At the PBEsol+DMFT level, YCr$_{4}$Cu$_{3}$O$_{12}$ (No. 204) shows a largest persistent d-electron local moment in the paramagnet of 2.239 μ_B and a largest instantaneous d-shell magnetic moment of 2.601 μ_B.

At the LDA level, a substitutional Cd impurity at the Cu site in CsUCuS$_{3}$ (No. 63) (25% Cd substitution) shows an electronic density of states near the Fermi level (within about 0.4 eV) of 1.110 states/eV per atom, a degree of spin polarisation around E$_{F}$ of 95.62 %, a net magnetic moment of the simulation cell (spin only) of 8.999 μ_B and a highest spin moment of any atom of 1.908 μ_B.

According to LDA, a neutral Sn vacancy (next to 2 S and 4 Se) in Sn4S3Se3Te2 (Pm) (24-atom cell, from the pure elements) (remark: doubtful: it includes the strain energy of another functional's geometry) has a ΔE$_{f}$ of 3.38 eV.

According to PBEsol, Ga substituting for B in NbPtB (Cmcm) (1 in 10) has an electronic density of states near the Fermi level (within about 0.4 eV) of 0.420 states/eV per atom.

At the OFR2 level, a substitutional Mo impurity at the Co site in Ta$_{2}$Co (No. 140) (1 of 8 replaced) shows an electronic density of states near the Fermi level (within about 0.4 eV) of 0.993 states/eV per atom.

According to HSE06, a substitutional Co impurity at the Cu site in rhombohedral β-CuCNS (12.5% Co substitution) (remark: doubtful) has a calculated largest spacing between adjacent energy levels near the Fermi level of 1.527 eV. When CuCNS (β, R3m) is measured, the optical gap is 3.6 eV (p-type, absorption edge at 345 nm, diffuse reflectance).

According to HSE12s, a substitutional Fe impurity at the Mn site in MnGaGe (No. 129) (1 of 8 replaced) has an electronic density of states near the Fermi level (within about 0.4 eV) of 0.264 states/eV per atom, a degree of spin polarisation around E$_{F}$ of -4.89 %, a net magnetic moment of the simulation cell (spin only) of 29.05 μ_B and a highest spin moment of any atom of 4.101 μ_B.

According to HSE06, K$_{2}$S$_{2}$O$_{5}$ (No. 11) has a calculated min. direct gap of 4.923 eV.

At the r²SCAN level, In$_{2}$SiS (No. 115) shows a volume of 27.2 Å3/atom.

According to r2SCAN+D3(BJ), a sheet of PVS4 (C2/m) (1 layer) (remark: doubtful: it includes the strain energy of another functional's geometry) has a formation energy per atom of -0.62 eV per atom.

At the PBEsol level, substitutional Cr in bcc gold (6.25% Cr substitution) shows a cell length a of 3.236 Å, an average bond length at the dopant site (8 nearest neighbors) of 2.766 Å and a volumetric strain based on volume per atom of -0.775 %.

At the r²SCAN level, a neutral Pt vacancy defect (site 1 of 3) in Pt$_{5}$Ag (No. 123) (supercell of 24 atoms) shows an average nearest-neighbor outward relaxation at the defect site of -0.043 Å and a maximum host-atom displacement Δr$_{max}$ of 0.074 Å.

According to HSE06, the (100) surface of CaAuBi2 (P4/nmm) (11.7 Å film) has an electron work function of 3.89 eV.

According to PET-OMat-S (machine-learned potential), Co$_{5}$Ni (No. 189) has a lowest ω$_{opt}$(Γ) (< 0 if imaginary) of 159.3 cm^-1.

According to r²SCAN, a V$_{3}$Cr$_{2}$Ru(110) slab (No. 123) (d$_{slab}$ = 6.2 Å) has an electronic density of states near the Fermi level (within about 0.2 eV) of 1.216 states/eV per atom.

At the LDA level, a neutral As vacancy defect (site 3 of 8) in Ga$_{3}$Al$_{5}$As$_{8}$ (No. 6) (supercell of 32 atoms) (remark: doubtful: the moment doesn't fit the electron count, so bands are partly filled on this k-mesh) shows a calculated largest spacing between adjacent energy levels near the Fermi level of 0.439 eV and a calculated electronic gap between occupied and empty levels of 0.000 eV.